{"compound": "CaMgPt2Al", "system": "(100) film, about 10 Å thick, with Zn for the outermost Al", "method": "HSE06", "computed band gap [eV]": 0.00}
{"compound": "Ga₂NiPtSr", "space_group": "Cmme", "system": "Au replacing Ni, sublattice concentration 1/6", "method": "r2SCAN", "density of states within about 0.4 eV of the Fermi level [states/eV per atom]": 0.500}
{"compound": "ZnRu₂La₆", "space_group": "C2/m", "method": "optB88-vdW", "computed band gap [eV]": 0.00}
{"compound": "Pt₂MoNb₅", "space_group": "P4̄m2", "method": "SevenNet-0 (machine-learned potential)", "formation energy [eV per atom]": -0.40}
{"compound": "ZnCrNiO4", "space_group": "Imma", "system": "N substituting for O (next to 1 Cr, 2 Ni and 1 Zn), 1 in 16", "method": "r2SCAN", "lattice constant a [Å]": 5.778, "lattice constant b [Å]": 5.830, "lattice constant c [Å]": 8.331, "mean distance from the doped site to its 4 nearest neighbours [Å]": 1.909, "change in volume per atom [%]": -0.348}
{"compound": "SnSTe", "space_group": "R3m", "system": "neutral Sn on the Te site (3-fold site), 24 atoms per supercell", "method": "PBEsol", "density of states within about 0.4 eV of the Fermi level [states/eV per atom]": 0.417}
{"compound": "MgY3Ir2RhZn2", "space_group": "Amm2", "system": "neutral Rh-on-Y antisite (site 1 of 2), 36-atom cell", "method": "r2SCAN", "mean outward shift of the defect site's first shell of neighbours [Å]": -0.130, "largest shift of a host atom [Å]": 0.246}
{"compound": "Zr3TiTe8", "system": "Cl substituting for Te (next to 1 Ti and 2 Zr) in a sheet, 1 in 24", "method": "r2SCAN", "remark": "doubtful", "substitution energy [eV]": -1.25}
{"compound": "MgCd2STe2", "space_group": "P3m1", "system": "(11-20) surface, 4.4 Å film", "method": "HSE06", "electron affinity [eV]": 3.18}
{"compound": "Al₂GaInN₄", "space_group": "I4̄2m", "system": "neutral Ga on the N site, 40 atoms per supercell, pure elements as reference", "method": "r2SCAN", "formation energy [eV]": 7.25}
{"compound": "AlMoNbTi (110)", "space_group": "P4mm", "system": "thickness t = 9.2 Å", "method": "r2SCAN+D3(BJ)-ATM+SOC", "density of states within about 0.2 eV of the Fermi level [states/eV per atom]": 0.778}
{"compound": "BiPr₂O₂ (101)", "space_group": "I4/mmm", "system": "thickness t = 3.8 Å", "method": "PBEsol", "density of states within about 0.2 eV of the Fermi level [states/eV per atom]": 2.622, "largest spin moment on one atom [μB]": 1.751}